Calculations on the band of the antisymmetric C-H stretch of CH3 bonded to Al (2 modes per cell) at the reacting site before the step Cl* + AlMe2* → AlMe2Cl (earlier: AlMe2Cl monomer dissociates at its bond to Cl) on pristine Ir(111) slab (cell area 1.0 nm²) with PBEsol (remark: not checked against measurements) yield an integrated IR absorption intensity per cell, polarised along the surface normal of 0.1 km/mol.

Calculations on the band of the rock of CH3 bonded to Si (the 2nd highest in wavenumber of 3 such; 2 modes per cell) at the reacting site before the step O-SiMe3* + AlMe3 → O-AlMe2* + SiMe4 (earlier: SiMe3(NMe2) binds at O-H and loses NMe2 as HNMe2) on OH-terminated α-Al2O3(0001) with 15.3 bridging OH nm⁻² (cell area 1.4 nm²) with PBEsol (remark: not checked against measurements; rough, from few k-points) yield an in-plane infrared intensity I_x + I_y per cell of 440 km/mol.

With rev-vdW-DF2, we obtain for the band of the bend of SiH bonded to three Si (6 modes per cell) at the reacting site after the step N-H* + HfCl4 → N-HfCl3* + HCl on Si(100)-(2×1), with one NH2 and one H on each dimer, and every NH2 on the same side of the row (1.2 nm² cell) (remark: not checked against measurements; the product may have lower forms) an integrated IR absorption intensity per cell, polarised along the surface normal of 4.4 km/mol.

Calculations on the band of the In-O stretch of OH bonded to Ga and In (mixed with the Ga-O stretch of OH bonded to Ga and In; one mode per cell) at the reacting site after the step O-H* + AlMe3 → O-AlMe2* + CH4 on amorphous InGaZnO4 with a surface OH density of 6.9 nm⁻² (cell area 1.2 nm²) with PBEsol (remark: not checked against measurements; one small patch, and a learned potential made the glass; the product may have lower forms; less sure, as it couples to atoms that were held; rough, from few k-points) yield an in-plane infrared intensity I_x + I_y per cell of 200 km/mol.

Calculations on the band of the O-H stretch of weakly hydrogen-bonded OH2 bonded to Y (one mode per cell) at the reacting site after the step Y-O-H* + HfCl4 → Y-O-HfCl3* + HCl (earlier: YCp3 binds at O-H and loses Cp as CpH, then H2O replaces the grafted group's Cp with OH, releasing CpH (twice)) on OH-terminated α-cristobalite SiO2(101) with 4.9 single Si-OH groups per nm² (cell area 1.6 nm²) with PBEsol (remark: not checked against measurements; another conformer than in r2SCAN+rVV10; one OH had gained or lost an atom beforehand, which the equation doesn't show; the product may have lower forms) yield an integrated IR absorption intensity per cell, polarised along the surface normal of 1.7 km/mol.

With PBEsol, we obtain for the band of the rock of CH3 bonded to N (mixed with the antisymmetric N-C stretch of CH3 bonded to N; the 4th highest in wavenumber of 4 such; one mode per cell) at the reacting site after the step N-H* + SiMe2(NMe2)2 → N-SiMe2(NMe2)* + HNMe2 on β-Si3N4(0001) with 6.0 NH2 and 6.0 NH per nm² (1.5 nm² cell) (remark: not checked against measurements; the product may have lower forms) an integrated IR absorption intensity per cell, polarised along the surface normal of 0.1 km/mol.

Calculations on the band of the bend of OH bonded to two Hf (the 3rd highest in wavenumber of 3 such; one mode per cell) at the reacting site after the step O-H* + HfBr4 → O-HfBr3* + HBr on hydroxylated monoclinic HfO2(-111) slab carrying 2.3 bridging and 2.3 terminal OH groups per square nanometer (cell area 1.3 nm²) with PBEsol (remark: not checked against measurements; the product may have lower forms) yield an integrated IR absorption intensity per cell, polarised along the surface normal of 67 km/mol.

Calculations on the band of the bend of CH bonded to two C and two Ru (mixed with the bend of CH bonded to two C and Ru; skeletal bend at CH bonded to two C and two Ru; the lower in wavenumber of 2 such; one mode per cell) at the reacting site before the step C5H5* → C5H4* + H* (earlier: Cp is adsorbed alone) on pristine Ru(0001) slab (cell area 1.0 nm²) with rev-vdW-DF2 (remark: not checked against measurements) yield an integrated IR absorption intensity per cell, polarised along the surface normal of 7.6 km/mol.

Calculations on the band of the symmetric Mo-O stretch of OH bonded to three Mo (one mode per cell) at the reacting site after the step H2O → OH* + H* (H2O dissociates at a bond to H) on (2×1)-O on Mo(110), 0.5 ML, threefold hollow adsorption (cell area 1.1 nm²) with rev-vdW-DF2 (remark: not checked against measurements; the product may have lower forms) yield an integrated IR absorption intensity per cell, polarised along the surface normal of 2.4 km/mol.

Calculations on the band of the antisymmetric deformation of CH3 bonded to C (the higher in wavenumber of 2 such; 3 modes per cell) at the reacting site after the step ZnEt2 → ZnEt* + Et* on bare Rh(111) (1.0 nm² cell) with rev-vdW-DF2 (remark: not checked against measurements; the product may have lower forms) yield an integrated IR absorption intensity per cell, polarised along the surface normal of 0.4 km/mol.

With r2SCAN+rVV10, we obtain for the band of the twist of NH2 bonded to Al and Hf (mixed with the wag of NH2 bonded to Al and Hf; one mode per cell) at the reacting site before the step N-H* + N-Hf(NH2)3* → (N)2Hf(NH2)2* + NH3 (earlier: HfCl4 binds at N-H and loses Cl as HCl, then NH3 replaces the grafted group's Cl with NH2, releasing HCl (three times)) on saturated AlN(10-10) with one Al–NH2 bond per topmost Al and one N–H bond per topmost N (cell area 0.9 nm²) (remark: not checked against measurements) an integrated IR absorption intensity per cell, polarised along the surface normal of 27 km/mol.

Calculations on the band of the O-H stretch of weakly hydrogen-bonded OH bonded to three La (the higher in wavenumber of 2 such; one mode per cell) at the reacting site before the step O-H* + O-HfCl3* → (O)2HfCl2* + HCl (earlier: HfCl4 binds at O-H and loses Cl as HCl) on hydroxylated (0001) face of La2O3 in the hexagonal phase with an areal density of 10.0 OH per nm² (cell area 1.2 nm²) with rev-vdW-DF2 (remark: not checked against measurements; one of several forms of this termination) yield an integrated IR absorption intensity per cell, polarised along the surface normal of 25 km/mol.